We ran SCAN on WPbS2Se2 (P3m1, #156) (same cell size and shape as WSnS2Se2) and found that its density of states within about 0.2 eV of the Fermi level is 0.307 states/eV per atom.